{"formula": "Sc5Rh4Si10", "sg": "P4/mbm", "xc": "r2SCAN", "remark": "metallic, and in good metals electrons carry most of the heat", "κe at 300 K (Wiedemann–Franz, PBEsol) [W/m·K]": 7.7, "ratio of bulk to shear moduli (K/G)": 2.19, "longitudinal sound velocity vL [km/s]": 6.73, "speed of sound (transverse waves) [km/s]": 3.58, "Debye-averaged speed of sound [km/s]": 4.00, "Debye temperature [K]": 471, "amorphous limit of the lattice thermal conductivity [W/m·K]": 1.2}
{"formula": "Ta2AuAl", "sg": "#139", "xc": "r2SCAN", "remark": "metallic, and in good metals electrons carry most of the heat", "electronic part of the thermal conductivity at 300 K derived from the electrical resistivity via the W–F law [W/m·K]": 53, "ratio of bulk to shear moduli (K/G)": 3.52, "longitudinal sound velocity vL [km/s]": 4.26, "speed of sound (transverse waves) [km/s]": 1.93, "Debye-averaged speed of sound [km/s]": 2.18, "Debye temperature [K]": 254, "amorphous limit of the lattice thermal conductivity [W/m·K]": 0.69}
{"formula": "BaRuAs", "sg": "#129", "xc": "r²SCAN+rVV10", "remark": "metallic, and in good metals electrons carry most of the heat", "electronic part of the thermal conductivity (WF law, r2SCAN, 300 K) [W/m·K]": 13, "ratio of bulk to shear moduli (K/G)": 1.81, "longitudinal sound velocity vL [km/s]": 3.14, "speed of sound (transverse waves) [km/s]": 1.77, "Debye-averaged speed of sound [km/s]": 1.97, "Debye temperature [K]": 192, "amorphous limit of the lattice thermal conductivity [W/m·K]": 0.40}
{"formula": "V3GeC", "sg": "#63", "xc": "r2SCAN", "remark": "metallic, and in good metals electrons carry most of the heat", "electronic part of the thermal conductivity at 300 K derived from the electrical resistivity via the W–F law [W/m·K]": 14, "ratio of bulk to shear moduli (K/G)": 2.02, "longitudinal sound velocity vL [km/s]": 7.29, "speed of sound (transverse waves) [km/s]": 3.98, "Debye-averaged speed of sound [km/s]": 4.44, "Debye temperature [K]": 579, "amorphous limit of the lattice thermal conductivity [W/m·K]": 1.6}